formula & space group & functional & remark & bulk/shear modulus ratio & longitudinal sound velocity [km s⁻¹] & sound velocity vT (shear mode) [km s⁻¹] & average speed of sound [km s⁻¹] & Debye temperature (ΘD) [K] & κ_min [W/(m K)] \\
\hline
Ga4BiAs3 & P-43m & r2SCAN+rVV10 & - & 1.63 & 4.40 & 2.56 & 2.84 & 290 & 0.63 \\
CsRu(NH3)6(ClO4)2Cl2 & R-3 & r2SCAN+rVV10 & - & 2.97 & 3.61 & 1.74 & 1.96 & 263 & 0.81 \\
AgInSnTe4 & I-4 & r2SCAN+rVV10 & - & 1.97 & 2.88 & 1.59 & 1.77 & 162 & 0.32 \\
Y8RuZn2 & C2/m & r2SCAN & metallic, and in good metals electrons carry most of the heat & 2.47 & 3.97 & 2.04 & 2.28 & 227 & 0.50 \\
β-silver metavanadate & Cm & r2SCAN & - & 4.98 & 4.53 & 1.80 & 2.04 & 263 & 0.84 \\
HgGa4As4S & R3m & r2SCAN & - & 1.72 & 4.61 & 2.64 & 2.93 & 305 & 0.67 \\
(H3O)Na3(UO2)2(SeO3)4·H2O & P-1 & r2SCAN+rVV10 & - & 1.99 & 3.41 & 1.87 & 2.08 & 262 & 0.71 \\
Rb2AlF5 (rubidium pentafluoroaluminate) & P4/mmm & r2SCAN & - & 1.66 & 4.02 & 2.32 & 2.58 & 293 & 0.70 \\
Sc8C3NS4 & R-3m & r2SCAN & metallic, and in good metals electrons carry most of the heat & 1.35 & 8.55 & 5.22 & 5.76 & 696 & 1.7 \\
Mg3HgSe4 & Pmn21 & r2SCAN+rVV10 & - & 3.30 & 3.95 & 1.84 & 2.07 & 206 & 0.47 \\
VCr2Si & P42/mmc & r2SCAN & metallic, and in good metals electrons carry most of the heat & 1.09 & 7.66 & 4.92 & 5.40 & 708 & 1.9 \\
InS & R-3m & r2SCAN+rVV10 & - & 1.85 & 3.43 & 1.92 & 2.14 & 214 & 0.46 \\
Ni8Cu & I4/mmm & r2SCAN & metallic, and in good metals electrons carry most of the heat & 2.23 & 6.05 & 3.20 & 3.58 & 485 & 1.4 \\
C2PN3Cl4 & Cmcm & r2SCAN+rVV10 & - & 2.43 & 3.05 & 1.57 & 1.76 & 197 & 0.48 \\
Ag2Ga2TeS3 & C2 & r2SCAN & - & 3.21 & 4.04 & 1.90 & 2.13 & 222 & 0.53 \\
BaCaMnS3 & Pnma & r2SCAN & - & 2.06 & 4.71 & 2.56 & 2.85 & 293 & 0.65 \\